Simulation summary

CaMgAuAl (C2/m), (001) face, 22.7 Å film by hybrid DFT (HSE06) => work function Φ 3.29 eV
Zr5MnSb2 (I4/mcm) by PBEsol+DMFT => calculated bandgap 0.00 eV
Sc4GeCBi (P21/m), Au substituting for Bi, 1 in 4 by hybrid DFT (HSE06) => electronic DOS in a window of about ±0.4 eV centered on the Fermi energy 0.214 states/eV per atom
MgAl2O4 (magnesium aluminum oxide) (Cmcm), zirconium on the magnesium site (Zr_Mg), 1 in 6 by DFT (PBEsol) => substitutional energy 3.98 eV